First-principles data

When Ca2AuGa [Fm-3m] is calculated with DFT (r2SCAN), the volume per atom is 23.9 Å³ per atom. We ran DD-r²SCANH on Au2AsPSe8 [C2] and found that its calculated smallest valence-to-conduction band gap at the same k-point is 1.346 eV. When orthorhombic AlMo₅ [Cmmm] is calculated with hybrid DFT (HSE06) (remark: without LO-TO splitting), the top zone-centre optical mode is 325 cm-1. We ran DFT (PBEsol) on trigonal ordered Rb₀.₅K₂.₅P [P3m1] (-0.75% isotropic strain within the (0001) plane) and found that its volume per atom is 34.5 Å³ per atom. We ran DFT (r2SCAN) on orthorhombic TaVNbRu [Imma] and found that its ΔHf is -0.24 eV per atom. When trigonal TiMo₃S₆Te₂ [P3m1] (in the ZrMo₃S₆Te₂ lattice) is calculated with rev-vdW-DF2, the net magnetization is 0.01 μ_B/atom. We ran hybrid DFT (HSE06) on cubic ZnZr₃O [Pm3̄m] and found that its calculated band gap Eg is 0.00 eV. When tetragonal Sc₂HfAlC [P4/mmm] is calculated with DFT (PBEsol), the ΔHf is -0.61 eV per atom. When KRb4CuO2Se [P4/mmm] is calculated with RS-DDH, the calculated band gap Eg is 3.27 eV. When MgC2 [P42/mnm] (+1% biaxial strain in the (001) plane) is calculated with PET-OMat-S (machine-learned potential), the strain energy Es is 1.745 meV/atom and the mean in-plane normal stress in the tension-positive convention is 2.122 GPa. We ran DFT (PBEsol) on Nb6IrPd [I4/mmm] and found that its calculated band gap Eg is 0.00 eV. We ran DFT (PBEsol) on monoclinic VSeTe [C2/m] and found that its mean distance between the vanadium site and the 6 closest atoms is 2.565 angstrom. We ran DFT (PBEsol) on monoclinic ordered In₀.₅Ga₀.₂₅Al₀.₂₅Sb [Pm] and found that its softest optical mode frequency at q = 0 (negative if unstable) is 28.96 cm-1. When monoclinic MgSbS₂Br [C2/m] is calculated with PET-OMAD-S (machine-learned potential), the ΔHf is -0.95 eV per atom. When POFCl2 [P21/c] (at 6 GPa) is calculated with r²SCAN+D3(BJ), the volume per atom is 16.3 Å³ per atom. We ran hybrid DFT (HSE06) on trigonal ordered Mg₀.₅Hg₀.₅S [P3m1] (ε = +2.25% along [11̄00], all other strain components zero) and found that its calculated band gap Eg is 1.43 eV.